{"compound": "Ni6GaGe", "space_group": "Fm-3m, no. 225", "method": "DFT-r2SCAN", "reflectance (450 nm) [%]": 61, "reflectance (550 nm) [%]": 70, "reflectance (633 nm) [%]": 69, "reflectance (650 nm) [%]": 69}
{"compound": "TaNb12Al3", "space_group": "Pmmm, no. 47", "method": "DFT-r2SCAN", "reflectance (450 nm) [%]": 58, "reflectance (550 nm) [%]": 61, "reflectance (633 nm) [%]": 63, "reflectance (650 nm) [%]": 63}